| Compound | System | Method | Remark | Result |
|---|---|---|---|---|
| Si4O5N2 on Si(001) | Si dangling bond (backed by three Si, a centre of the Pb family) near the interface, 0.9 Å into the Si from interface 1, total charge 0, reaction: Si-H → bare Si + H in a nearby bond | r²SCAN + harmonic transition-state theory | one path at one site in one model; only H's modes are counted; no tunnelling; the same calculation in HSE06 missed its lab check | forward H/D kinetic isotope effect at 125 °C 2.0; forward H/D kinetic isotope effect at 400 °C 1.7; reverse-rate isotope ratio, H over D, at T = 125 °C 1.7; reverse-rate isotope ratio, H over D, at T = 400 °C 1.5 |
| O vacancy near the monoclinic-HfO$_2$(001)/amorphous-SiO$_2$ interface | 0.6 Å into the amorphous SiO2 from interface 1, total charge +1, reaction: H in the O vacancy → the vacancy + H on a nearby anion | r²SCAN + harmonic transition-state theory | one path at one site in one model; only H's modes are counted, with one too many at the saddle; no tunnelling; not checked against measurements | forward H/D kinetic isotope effect at 125 °C 1.3; forward H/D kinetic isotope effect at 400 °C 1.1; reverse-rate isotope ratio, H over D, at T = 125 °C 2.5; reverse-rate isotope ratio, H over D, at T = 400 °C 1.7 |
| silicon dangling bond back-bonded to one oxygen and two germanium atoms near the interface of HfO$_2$/SiO$_2$ on Si$_{0.75}$Ge$_{0.25}$(001) biaxially strained to match silicon | 0.4 Å into the Si0.75Ge0.25 from interface 4, the lower (001) face of Si0.75Ge0.25 against SiO2, total charge 0, reaction: among the atoms of Si-H + HCl, a step that breaks Si-H, O-H and Hf-Cl and forms Si-Cl and H-H | r²SCAN + harmonic transition-state theory | one path at one site in one model; a more direct path may be much lower; only H's modes are counted, with one too many at the saddle; no tunnelling; not checked against measurements | forward H/D kinetic isotope effect at 125 °C 2.1; forward H/D kinetic isotope effect at 400 °C 1.3 |
| regular Al-O bond near the interface of Al2O3 on cation-terminated In0.5Ga0.5As(001) | 1.3 Å into the amorphous Al2O3 from interface 1, the upper cation-terminated (001) face of In0.5Ga0.5As against Al2O3, total charge 0, reaction: among the atoms of Al-O + H2, a step that breaks Ga-O, O-Al, O-Al and H-H and forms Ga-H, In-O and O-H | r²SCAN + harmonic transition-state theory | one path at one site in one model; a more direct path may be much lower; the start differs between HSE06 and r2SCAN; only H's modes are counted, with one too many at the saddle; no tunnelling; not checked against measurements | forward H/D kinetic isotope effect at 125 °C 0.7; forward H/D kinetic isotope effect at 400 °C 0.9 |